Relaxed structures from a DFT study of interstitial H in amorphous Ga-Sn-Zn oxide (Ga:Sn:Zn = 1:2:4)

They can include metastable forms and reference structures, such as a clean host or a free molecule. Learned potentials proposed many of the starting structures, and made any amorphous part.

A periodic cell (Ga10HO95Sn20Zn40, charge +1), relaxed in r2SCAN:
166
Lattice="12.7109 0 0 0 12.7109 0 0 0 12.7109" pbc="T T T"
Zn 1.688 3.085 0.049
O 9.498 0.47 0.289
O 1.844 11.302 0.293
Zn 11.444 0.453 0.399
O 12.455 3.589 0.352
O 4.304 7.543 0.425
Ga 3.353 9.219 0.4
O 11.47 11.089 0.427
O 1.328 6.094 0.503
O 6.92 12.252 0.572
Zn 5.648 1.179 0.809
Ga 2.282 0.253 1.043
Zn 3.172 5.889 0.976
O 0.339 0.71 1.294
O 5.764 3.104 1.258
O 9.866 8.329 1.297
Sn 0.324 10.099 1.329
O 8.588 4.356 1.383
O 11.234 6.079 1.415
Ga 10.07 10.172 1.447
O 1.823 8.809 1.461
Sn 5.607 11.002 1.535
O 6.554 6.579 1.595
O 4.322 12.623 1.625
Sn 0.224 4.988 1.728
Zn 8.328 7.239 1.68
Zn 8.406 0.119 1.887
O 1.947 3.833 1.901
O 6.76 9.324 1.856
O 4.135 9.677 2.206
Sn 5.233 7.885 2.419
Sn 7.254 3.371 2.528
Ga 9.925 4.936 2.603
O 11.587 9.607 2.644
O 7.203 1.387 2.686
O 9.126 11.195 2.708
O 2.257 0.994 2.837
O 3.788 6.444 2.802
O 1.103 11.175 2.886
Zn 11.132 7.77 3.03
O 11.471 3.989 3.059
Sn 0.36 0.324 3.255
O 9.471 6.586 3.344
Ga 2.4 2.86 3.374
Zn 2.524 9.886 3.405
O 11.118 0.61 3.451
O 0.656 5.96 3.533
Zn 7.625 9.977 3.495
Zn 3.981 0.328 3.573
O 6.153 11.475 3.569
O 8.98 3.561 3.805
O 4.12 2.273 4.009
Zn 10.523 2.342 4.035
O 6.393 4.188 4.174
O 0.713 2.584 4.348
O 5.77 8.498 4.292
Zn 6.689 0.464 4.388
Sn 2.499 6.43 4.382
Zn 9.972 11.931 4.36
O 2.674 4.383 4.555
Zn 12.634 4.434 4.617
O 3.503 11.402 4.556
O 2.87 8.431 4.686
O 8.546 0.418 4.917
Sn 4.601 3.969 5.018
O 8.592 9.431 5.024
Zn 5.182 10.366 4.998
Zn 9.36 7.585 5.107
O 11.313 8.039 5.148
O 0.76 0.097 5.212
H 0.948 2.335 5.268
Zn 8.042 4.403 5.307
Zn 5.99 7.055 5.537
O 4.389 5.957 5.615
O 7.906 6.254 5.682
Zn 11.708 9.804 5.931
O 0.966 10.05 5.97
O 10.65 1.894 6.076
O 1.385 6.812 6.148
Sn 2.245 11.709 6.129
O 10.883 11.661 6.097
O 6.366 1.449 6.171
O 11.903 4.75 6.339
Zn 12.091 6.716 6.309
Sn 8.43 1.506 6.543
Sn 12.141 0.589 6.699
Sn 2.238 8.605 6.66
Ga 7.828 9.442 6.683
O 6.202 10.526 6.688
O 3.418 0.497 6.91
O 4.415 3.549 6.918
O 8.648 3.452 6.902
O 0.63 2.169 7.2
Zn 10.587 3.556 7.203
O 6.664 8.025 7.228
O 3.377 10.347 7.164
O 9.332 7.953 7.251
Sn 4.871 1.74 7.618
Zn 3.769 5.642 7.563
Sn 8.008 6.555 7.692
Zn 5.11 9.071 7.737
O 1.001 12.205 7.742
Zn 0.469 3.986 7.781
O 3.689 7.657 7.783
O 6.436 5.399 7.874
O 8.444 0.191 7.988
O 11.329 10.021 8.065
Zn 2.005 1.256 8.216
O 8.448 10.271 8.206
O 11.71 6.859 8.347
Sn 9.97 11.547 8.255
O 1.845 5.143 8.396
Zn 6.928 11.567 8.351
O 11.222 0.402 8.46
O 1.357 8.777 8.534
Zn 0.439 10.495 8.586
O 5.498 0.137 8.845
Zn 10.484 8.43 8.752
Zn 3.95 11.458 8.778
Zn 0.85 6.872 8.871
O 6.328 2.62 8.999
O 11.462 3.965 9.023
O 3.434 2.14 9.129
O 8.932 5.746 9.235
Ga 10.739 5.665 9.404
Sn 6.146 4.508 9.539
O 4.298 5.159 9.473
O 4.606 9.696 9.53
Zn 3.049 8.381 9.683
Ga 6.349 1.174 10.203
O 2.845 12.153 10.171
Zn 11.82 0.068 10.263
Sn 2.532 4.841 10.338
O 10.048 11.581 10.364
O 2.003 6.782 10.488
O 0.133 11.104 10.482
O 6.921 11.155 10.466
O 1.109 3.505 10.73
O 10.252 8.451 10.708
O 8.024 0.947 10.804
Zn 3.439 1.21 10.827
Ga 5.744 9.831 10.97
O 11.549 5.804 11.09
O 6.611 8.217 11.145
Sn 11.821 3.633 11.176
Ga 1.863 11.021 11.183
O 11.499 1.574 11.342
Zn 11.217 10.126 11.305
O 9.782 3.713 11.369
O 2.417 9.24 11.412
O 6.538 4.885 11.456
Zn 8.437 8.563 11.505
O 5.277 1.723 11.577
Zn 9.456 1.91 11.624
Sn 8.38 11.873 11.675
Zn 1.228 7.637 12.105
O 3.403 4.496 12.152
Zn 8.471 4.84 12.151
Zn 5.093 3.644 12.301
O 8.829 6.707 12.354
Zn 6.061 6.853 12.382
Sn 10.803 7.213 12.442
O 2.662 1.496 12.515
O 12.298 8.613 12.463
O 4.786 10.339 12.468
O 8.917 10.203 12.56

A periodic cell (Ga10HO95Sn20Zn40, charge +1), relaxed in HSE06:
166
Lattice="12.7109 0 0 0 12.7109 0 0 0 12.7109" pbc="T T T"
Zn 1.698 3.116 0.05
O 9.493 0.464 0.265
O 1.821 11.316 0.294
Zn 11.438 0.45 0.39
O 12.453 3.609 0.356
O 4.296 7.56 0.435
Ga 3.356 9.232 0.398
O 11.473 11.084 0.426
O 1.329 6.093 0.518
O 6.912 12.247 0.57
Zn 5.643 1.17 0.783
Ga 2.244 0.273 1.028
Zn 3.171 5.911 0.99
O 5.803 3.084 1.247
O 0.32 0.7 1.31
O 9.85 8.331 1.276
Sn 0.317 10.102 1.323
O 8.578 4.376 1.402
O 11.246 6.096 1.424
O 1.813 8.824 1.434
Ga 10.072 10.166 1.44
Sn 5.594 11.014 1.539
O 6.54 6.614 1.596
O 4.321 12.627 1.617
Sn 0.223 4.995 1.736
Zn 8.341 7.199 1.684
Zn 8.406 0.109 1.863
O 1.928 3.829 1.914
O 6.733 9.352 1.868
O 4.124 9.685 2.203
Sn 5.226 7.908 2.421
Sn 7.268 3.36 2.531
Ga 9.928 4.931 2.616
O 11.586 9.589 2.618
O 7.248 1.393 2.7
O 9.138 11.196 2.704
O 2.239 0.992 2.826
O 3.789 6.469 2.812
O 1.077 11.162 2.888
Zn 11.137 7.758 3.021
O 11.479 4.004 3.065
Sn 0.364 0.306 3.259
O 9.472 6.583 3.34
Ga 2.39 2.858 3.381
Zn 2.518 9.887 3.408
O 11.139 0.618 3.463
O 0.677 5.958 3.534
Zn 7.627 10.007 3.489
Zn 3.956 0.318 3.556
O 6.137 11.492 3.571
O 8.987 3.563 3.803
O 4.103 2.273 4.007
Zn 10.54 2.349 4.05
O 6.385 4.153 4.168
O 5.743 8.49 4.292
Zn 6.718 0.469 4.388
O 0.723 2.585 4.366
Sn 2.508 6.431 4.385
Zn 9.986 11.95 4.359
O 2.687 4.393 4.544
Zn 12.655 4.438 4.621
O 3.487 11.398 4.559
O 2.852 8.424 4.689
O 8.56 0.414 4.943
Sn 4.596 3.959 5.012
O 8.56 9.412 5.019
Zn 5.181 10.369 5
Zn 9.354 7.585 5.109
O 0.765 0.091 5.21
O 11.309 8.03 5.152
H 0.942 2.336 5.285
Zn 8.031 4.387 5.308
Zn 5.99 7.05 5.536
O 4.393 5.939 5.616
O 7.908 6.235 5.696
Zn 11.718 9.797 5.934
O 0.975 10.045 5.974
O 10.662 1.881 6.083
O 1.399 6.815 6.149
Sn 2.245 11.7 6.131
O 10.899 11.659 6.098
O 6.382 1.427 6.191
O 11.908 4.745 6.343
Zn 12.101 6.712 6.315
Sn 8.434 1.495 6.555
Sn 12.148 0.582 6.69
Sn 2.244 8.606 6.657
Ga 7.822 9.431 6.685
O 6.198 10.511 6.699
O 3.431 0.482 6.89
O 8.656 3.428 6.892
O 4.436 3.521 6.898
O 0.625 2.166 7.188
Zn 10.595 3.543 7.207
O 6.665 8.012 7.229
O 3.371 10.344 7.161
O 9.315 7.953 7.255
Sn 4.877 1.722 7.609
Zn 3.751 5.646 7.564
Sn 8.007 6.551 7.692
Zn 5.114 9.058 7.749
O 1.007 12.204 7.726
Zn 0.464 3.983 7.798
O 3.683 7.661 7.778
O 6.441 5.411 7.909
O 8.47 0.195 7.996
O 11.326 10.022 8.068
Zn 2.017 1.258 8.173
O 8.463 10.284 8.18
Sn 9.981 11.545 8.25
Zn 6.944 11.572 8.344
O 11.237 0.384 8.445
O 1.836 5.148 8.417
O 11.714 6.861 8.356
O 1.365 8.783 8.523
Zn 0.437 10.497 8.582
Zn 10.477 8.428 8.749
O 5.507 0.134 8.839
Zn 3.953 11.454 8.779
Zn 0.857 6.885 8.87
O 6.318 2.62 8.996
O 11.466 3.965 9.04
O 3.449 2.107 9.104
O 8.956 5.752 9.206
Ga 10.751 5.665 9.41
Sn 6.118 4.493 9.536
O 4.277 5.129 9.47
O 4.613 9.696 9.537
Zn 3.042 8.401 9.684
Ga 6.338 1.179 10.195
O 2.844 12.138 10.175
Zn 11.819 0.072 10.251
Sn 2.522 4.875 10.358
O 10.041 11.59 10.354
O 2.001 6.8 10.499
O 0.133 11.106 10.479
O 6.932 11.149 10.468
O 1.104 3.548 10.744
O 10.252 8.446 10.713
O 8.004 0.942 10.806
Zn 3.429 1.2 10.817
Ga 5.747 9.841 10.977
O 11.537 5.803 11.103
Sn 11.82 3.644 11.191
O 6.615 8.233 11.158
Ga 1.854 11.024 11.19
O 11.514 1.582 11.335
Zn 11.211 10.127 11.303
O 9.792 3.704 11.381
O 6.534 4.868 11.432
O 2.418 9.254 11.417
Zn 8.444 8.565 11.525
O 5.263 1.725 11.563
Zn 9.469 1.892 11.574
Sn 8.379 11.875 11.666
Zn 8.47 4.832 12.148
Zn 1.229 7.648 12.131
O 3.409 4.512 12.153
Zn 5.098 3.647 12.309
O 8.84 6.695 12.355
Zn 6.053 6.883 12.392
Sn 10.802 7.214 12.446
O 2.63 1.502 12.498
O 12.287 8.607 12.467
O 4.79 10.344 12.475
O 8.922 10.221 12.554

A periodic cell (Ga10HO95Sn20Zn40, charge -1), relaxed in r2SCAN:
166
Lattice="12.7109 0 0 0 12.7109 0 0 0 12.7109" pbc="T T T"
Zn 1.742 3.164 0.115
O 9.505 0.486 0.281
Ga 3.38 9.268 0.329
O 1.884 11.312 0.262
Zn 11.42 0.423 0.405
O 12.482 3.556 0.412
O 1.315 6.004 0.4
O 4.343 7.588 0.392
O 11.468 11.054 0.451
O 6.964 12.261 0.578
Zn 5.729 1.166 0.752
Ga 2.198 0.289 0.979
Zn 3.149 5.961 0.959
O 5.985 3.036 1.242
O 9.773 8.315 1.15
O 1.808 8.751 1.242
O 0.305 0.661 1.274
O 11.179 5.956 1.29
Sn 0.341 10.083 1.308
O 8.616 4.424 1.485
Ga 10.099 10.085 1.467
Sn 5.608 11.037 1.539
O 4.412 12.678 1.629
O 6.555 6.62 1.652
Sn 0.228 5.028 1.765
Zn 8.38 7.163 1.755
Zn 8.484 0.063 1.905
O 6.721 9.354 1.85
O 1.96 3.885 1.98
O 4.077 9.728 2.172
Sn 5.193 7.936 2.407
Sn 7.396 3.299 2.627
O 11.628 9.435 2.579
O 2.27 0.937 2.734
Ga 10.018 4.987 2.664
O 9.172 11.126 2.721
O 7.367 1.327 2.798
O 3.641 6.622 2.75
O 1.076 11.146 2.878
H 4.361 4.464 3.144
O 11.617 4.174 3.191
Sn 0.354 0.381 3.274
O 0.557 6.421 3.318
Zn 11.637 7.647 3.303
O 11.066 0.561 3.397
O 9.628 6.663 3.36
Zn 3.955 0.355 3.545
Ga 2.21 2.794 3.461
Zn 2.54 9.967 3.461
Zn 7.631 9.978 3.481
O 6.165 11.453 3.58
O 9.163 3.561 3.844
Zn 10.805 2.396 4.019
O 0.491 2.313 4.084
O 3.805 2.154 4.302
Sn 2.374 6.482 4.344
O 5.731 8.506 4.291
Zn 6.697 0.416 4.442
O 6.549 3.855 4.357
Zn 10.001 11.928 4.384
O 3.515 11.428 4.574
O 2.155 4.447 4.666
O 2.827 8.469 4.689
Sn 4.539 4.002 4.793
Zn 0.176 4.117 4.83
O 8.579 9.417 5.013
Zn 5.182 10.375 5.007
O 8.5 0.193 5.087
Zn 9.384 7.607 5.073
O 0.757 12.699 5.226
O 11.345 8.037 5.283
Zn 8.143 4.363 5.355
O 4.262 5.973 5.536
Zn 5.902 7.037 5.527
O 7.886 6.235 5.637
Zn 11.722 9.808 6.026
O 0.964 10.031 6.006
O 10.697 1.861 6.06
O 10.905 11.649 6.14
O 6.379 1.398 6.211
O 1.343 6.834 6.151
Sn 2.251 11.683 6.154
O 11.955 4.678 6.394
Zn 12.087 6.634 6.375
Sn 8.446 1.476 6.555
Sn 12.209 0.607 6.705
Sn 2.232 8.584 6.674
Ga 7.812 9.463 6.664
O 6.204 10.562 6.688
O 4.411 3.606 6.759
O 8.703 3.407 6.958
O 3.476 0.362 7.085
O 3.393 10.295 7.14
Zn 10.642 3.478 7.248
O 6.638 8.037 7.17
O 9.307 7.959 7.249
O 0.64 2.116 7.419
Zn 3.749 5.574 7.507
Sn 4.857 1.827 7.568
Sn 7.984 6.558 7.638
Zn 5.096 9.088 7.72
O 3.693 7.632 7.796
O 1.015 12.153 7.771
Zn 0.511 3.943 7.886
O 6.388 5.452 7.873
O 8.477 0.242 8.074
O 11.319 9.998 8.118
O 8.449 10.303 8.17
Sn 9.986 11.559 8.242
Zn 6.942 11.622 8.341
Zn 2.026 1.155 8.358
O 1.837 5.176 8.442
O 11.678 6.829 8.383
O 11.249 0.395 8.454
O 1.346 8.758 8.548
Zn 0.432 10.469 8.617
Zn 3.987 11.564 8.709
O 5.541 0.223 8.841
Zn 10.442 8.405 8.769
Zn 0.816 6.879 8.94
O 6.336 2.708 8.978
O 3.461 2.22 9.105
O 11.456 3.928 9.076
O 8.893 5.693 9.171
Ga 10.695 5.613 9.413
O 4.3 5.164 9.469
O 4.627 9.784 9.491
Sn 6.17 4.581 9.564
Zn 3.07 8.401 9.654
O 2.83 12.253 10.117
Ga 6.373 1.261 10.168
Zn 11.824 0.085 10.259
Sn 2.557 4.891 10.383
O 6.945 11.187 10.443
O 10.059 11.597 10.363
O 2.027 6.827 10.524
O 0.139 11.125 10.499
O 10.202 8.446 10.703
O 8.021 0.997 10.828
Zn 3.479 1.297 10.817
O 1.139 3.554 10.773
Ga 5.76 9.871 10.939
O 11.543 5.798 11.07
O 6.612 8.254 11.141
Ga 1.893 11.075 11.139
Sn 11.85 3.652 11.241
O 11.511 1.588 11.343
O 2.474 9.313 11.326
Zn 11.2 10.111 11.307
O 9.8 3.731 11.421
O 6.547 4.908 11.489
O 5.298 1.776 11.562
Zn 9.486 1.921 11.611
Zn 8.427 8.593 11.611
Sn 8.387 11.905 11.661
O 3.462 4.52 12.191
Zn 8.468 4.799 12.245
Zn 1.231 7.665 12.152
O 8.773 6.667 12.305
Zn 5.149 3.678 12.393
Zn 6.133 6.891 12.416
Sn 10.766 7.187 12.425
O 12.262 8.597 12.4
O 4.816 10.394 12.444
O 2.644 1.538 12.484
O 8.922 10.258 12.564

A periodic cell (Ga10HO95Sn20Zn40, charge -1), relaxed in HSE06:
166
Lattice="12.7109 0 0 0 12.7109 0 0 0 12.7109" pbc="T T T"
Zn 1.762 3.217 0.099
O 9.488 0.489 0.248
Ga 3.391 9.264 0.349
O 1.819 11.348 0.26
Zn 11.39 0.419 0.394
O 12.495 3.59 0.402
O 1.324 6.025 0.423
O 4.336 7.591 0.414
O 11.466 11.054 0.456
O 6.972 12.241 0.569
Zn 5.746 1.16 0.753
Ga 2.076 0.336 0.94
Zn 3.153 5.966 0.987
O 9.749 8.321 1.122
O 6.01 3.035 1.232
O 0.241 0.698 1.302
O 11.191 5.975 1.301
O 1.807 8.797 1.265
Sn 0.328 10.096 1.314
O 8.613 4.435 1.494
Ga 10.097 10.079 1.461
Sn 5.614 11.038 1.55
O 6.548 6.643 1.656
O 4.468 12.68 1.652
Sn 0.23 5.04 1.768
Zn 8.394 7.13 1.756
Zn 8.486 0.052 1.879
O 6.71 9.366 1.87
O 1.956 3.902 1.98
O 4.086 9.729 2.181
Sn 5.197 7.946 2.423
Sn 7.405 3.298 2.618
O 11.622 9.416 2.558
O 2.25 0.938 2.694
Ga 10.025 4.98 2.668
O 9.184 11.128 2.717
O 7.4 1.338 2.784
O 3.654 6.633 2.774
O 1.039 11.157 2.885
O 11.625 4.175 3.184
H 4.355 4.477 3.156
Sn 0.352 0.39 3.291
O 0.572 6.413 3.325
Zn 11.649 7.641 3.311
O 11.079 0.566 3.42
Ga 2.209 2.801 3.446
O 9.625 6.653 3.357
Zn 2.528 9.968 3.449
Zn 3.919 0.342 3.516
Zn 7.64 10.001 3.487
O 6.173 11.454 3.597
O 9.164 3.565 3.835
Zn 10.793 2.394 4.032
O 0.507 2.313 4.082
O 3.796 2.158 4.265
O 6.541 3.843 4.333
O 5.711 8.492 4.302
Zn 6.731 0.424 4.425
Sn 2.383 6.481 4.353
Zn 10.01 11.94 4.39
O 3.496 11.423 4.574
O 2.161 4.456 4.662
O 2.805 8.466 4.692
Sn 4.534 3.989 4.789
Zn 0.186 4.118 4.827
O 8.558 9.395 5.019
Zn 5.183 10.379 5.013
O 8.521 0.22 5.088
Zn 9.379 7.599 5.073
O 0.761 12.704 5.233
Zn 8.127 4.346 5.349
O 11.342 8.027 5.286
O 4.262 5.953 5.546
Zn 5.902 7.028 5.54
O 7.894 6.215 5.659
Zn 11.729 9.8 6.033
O 0.971 10.034 6.02
O 10.708 1.851 6.07
O 10.913 11.646 6.147
O 6.394 1.384 6.222
O 1.355 6.844 6.158
Sn 2.251 11.681 6.154
O 11.957 4.674 6.394
Zn 12.099 6.63 6.382
Sn 8.446 1.468 6.567
Sn 12.212 0.602 6.704
O 4.428 3.57 6.739
Sn 2.241 8.591 6.671
Ga 7.812 9.44 6.676
O 6.203 10.533 6.706
O 8.709 3.385 6.943
O 3.482 0.366 7.052
O 3.39 10.302 7.139
Zn 10.647 3.469 7.249
O 6.643 8.015 7.185
O 9.294 7.957 7.257
O 0.622 2.122 7.41
Zn 3.721 5.575 7.502
Sn 4.867 1.805 7.558
Sn 7.99 6.547 7.645
Zn 5.103 9.073 7.738
O 3.687 7.64 7.786
O 1.026 12.163 7.761
Zn 0.499 3.949 7.903
O 6.404 5.451 7.907
O 8.498 0.234 8.068
O 11.32 9.999 8.12
O 8.467 10.309 8.153
Sn 9.997 11.554 8.236
Zn 2.04 1.183 8.296
Zn 6.956 11.614 8.338
O 11.26 0.377 8.443
O 11.689 6.834 8.39
O 1.833 5.182 8.453
O 1.364 8.772 8.542
Zn 0.433 10.479 8.608
Zn 3.983 11.554 8.713
O 5.543 0.209 8.831
Zn 10.439 8.405 8.769
Zn 0.832 6.898 8.926
O 6.323 2.697 8.977
O 3.483 2.182 9.087
O 11.458 3.931 9.087
O 8.926 5.701 9.15
Ga 10.714 5.62 9.42
O 4.278 5.138 9.461
O 4.629 9.768 9.507
Sn 6.135 4.556 9.56
Zn 3.066 8.421 9.662
O 2.842 12.218 10.136
Zn 11.827 0.082 10.248
Ga 6.353 1.252 10.164
Sn 2.548 4.923 10.391
O 6.946 11.177 10.445
O 10.053 11.604 10.352
O 2.028 6.843 10.527
O 0.138 11.119 10.493
O 10.209 8.438 10.71
O 8.001 0.984 10.811
Zn 3.47 1.268 10.81
O 1.131 3.599 10.766
Ga 5.759 9.874 10.954
O 11.535 5.795 11.084
Sn 11.849 3.66 11.248
O 6.619 8.268 11.168
Ga 1.881 11.066 11.152
O 11.525 1.594 11.331
Zn 11.188 10.112 11.311
O 9.811 3.717 11.427
O 2.473 9.316 11.358
Zn 9.496 1.901 11.539
O 6.542 4.886 11.462
O 5.285 1.762 11.559
Zn 8.441 8.588 11.634
Sn 8.382 11.904 11.649
O 3.464 4.529 12.182
Zn 8.472 4.789 12.236
Zn 1.232 7.681 12.168
O 8.79 6.651 12.308
Zn 5.152 3.668 12.388
Zn 6.127 6.912 12.432
Sn 10.77 7.188 12.43
O 12.256 8.593 12.414
O 2.595 1.552 12.455
O 8.939 10.274 12.548
O 4.819 10.389 12.463

A periodic cell (Ga10O95Sn20Zn40), relaxed in r2SCAN:
165
Lattice="12.7109 0 0 0 12.7109 0 0 0 12.7109" pbc="T T T"
Zn 1.688 3.088 0.062
O 9.503 0.467 0.291
O 1.847 11.313 0.265
Zn 11.44 0.468 0.427
O 12.454 3.59 0.372
O 4.266 7.529 0.447
Ga 3.345 9.217 0.405
O 11.468 11.104 0.43
O 1.294 6.118 0.532
O 6.956 12.222 0.564
Zn 5.682 1.166 0.828
Ga 2.246 0.259 1.014
Zn 3.13 5.821 1.021
O 0.347 0.747 1.273
O 5.762 3.096 1.274
O 9.86 8.334 1.311
O 8.56 4.356 1.402
O 11.226 6.1 1.429
Sn 0.327 10.172 1.365
Ga 10.08 10.172 1.448
O 1.804 8.851 1.468
Sn 5.63 10.979 1.529
O 6.527 6.577 1.596
O 4.386 12.598 1.607
Zn 8.288 7.286 1.679
Sn 0.206 4.981 1.764
Zn 8.423 0.116 1.895
O 2.024 3.908 1.871
O 6.768 9.294 1.871
O 4.136 9.672 2.211
Sn 5.198 7.867 2.435
Sn 7.239 3.361 2.557
Ga 9.885 4.961 2.618
O 11.591 9.608 2.65
O 7.197 1.369 2.689
O 9.132 11.186 2.709
O 2.335 0.978 2.754
O 3.777 6.406 2.825
O 1.099 11.268 2.887
Zn 11.124 7.762 3.017
O 11.412 4.022 3.061
Sn 0.383 0.521 3.279
O 9.418 6.607 3.338
O 11.09 0.618 3.389
Ga 2.351 2.842 3.356
Zn 2.497 9.918 3.4
Zn 4 0.321 3.533
Zn 7.642 9.982 3.497
O 0.621 5.91 3.576
O 6.17 11.449 3.575
O 8.946 3.549 3.827
O 4.092 2.263 4.022
Zn 10.551 2.364 3.994
O 0.643 2.467 4.032
O 6.358 4.175 4.197
O 5.735 8.475 4.308
Zn 10.017 11.954 4.345
Zn 6.691 0.44 4.4
Sn 2.459 6.402 4.382
Zn 0.015 4.192 4.634
O 2.604 4.351 4.595
O 3.514 11.412 4.55
O 2.828 8.411 4.652
O 8.544 0.382 4.925
Sn 4.55 3.947 5.023
O 8.58 9.406 5.025
Zn 5.174 10.354 4.999
Zn 9.35 7.568 5.109
O 11.308 8.012 5.135
O 0.769 0.08 5.221
Zn 8.008 4.379 5.334
Zn 5.966 7.029 5.546
O 4.359 5.934 5.623
O 7.883 6.237 5.689
Zn 11.71 9.793 5.903
O 0.962 10.025 5.939
O 10.674 1.888 6.059
Sn 2.236 11.689 6.112
O 10.898 11.658 6.092
O 6.379 1.441 6.182
Zn 12.1 6.648 6.241
O 1.385 6.793 6.163
O 11.961 4.688 6.317
Sn 8.457 1.494 6.532
Sn 2.233 8.589 6.64
Sn 12.191 0.619 6.699
Ga 7.814 9.438 6.679
O 6.204 10.534 6.689
O 8.67 3.438 6.913
O 4.406 3.527 6.927
O 3.476 0.364 7.049
O 3.384 10.298 7.108
Zn 10.618 3.538 7.203
O 9.322 7.938 7.243
O 6.649 8.023 7.232
O 0.615 2.116 7.434
Sn 4.889 1.734 7.638
Zn 3.752 5.638 7.569
Sn 7.993 6.552 7.694
Zn 5.093 9.079 7.729
O 1.017 12.152 7.74
Zn 0.497 3.962 7.794
O 3.683 7.649 7.788
O 6.426 5.393 7.877
O 8.465 0.186 7.983
O 11.33 9.991 8.043
O 8.459 10.264 8.191
Sn 9.99 11.532 8.216
Zn 2.022 1.171 8.329
O 11.697 6.829 8.319
O 11.237 0.374 8.444
O 1.848 5.145 8.407
Zn 6.949 11.566 8.363
O 1.351 8.766 8.521
Zn 0.426 10.476 8.582
Zn 10.488 8.408 8.736
Zn 3.945 11.51 8.7
O 5.546 0.15 8.872
Zn 0.834 6.866 8.855
O 6.348 2.642 9.014
O 11.445 3.967 9.04
O 3.471 2.139 9.153
O 8.914 5.751 9.244
Ga 10.726 5.663 9.407
O 4.294 5.176 9.48
O 4.585 9.737 9.51
Sn 6.14 4.524 9.555
Zn 3.033 8.39 9.671
O 2.839 12.169 10.142
Ga 6.381 1.198 10.212
Zn 11.801 0.071 10.259
O 10.057 11.566 10.348
Sn 2.527 4.861 10.352
O 1.976 6.794 10.492
O 0.131 11.103 10.474
O 6.947 11.122 10.462
O 10.238 8.436 10.689
O 8.053 0.934 10.796
Zn 3.485 1.203 10.843
O 1.106 3.528 10.755
Ga 5.73 9.832 10.949
O 11.533 5.806 11.096
O 6.587 8.207 11.137
Sn 11.816 3.642 11.19
Ga 1.866 11.022 11.158
O 11.496 1.583 11.339
Zn 11.219 10.114 11.303
O 9.775 3.719 11.405
O 2.421 9.243 11.406
O 6.53 4.893 11.472
Zn 8.423 8.552 11.479
O 5.315 1.725 11.597
Zn 9.462 1.911 11.636
Sn 8.399 11.857 11.669
O 3.418 4.51 12.146
Zn 1.212 7.649 12.122
Zn 8.457 4.85 12.179
Zn 5.091 3.639 12.32
O 8.819 6.718 12.362
Zn 6.018 6.861 12.392
O 2.675 1.507 12.503
Sn 10.797 7.22 12.451
O 12.277 8.627 12.451
O 8.938 10.184 12.546
O 4.794 10.318 12.466
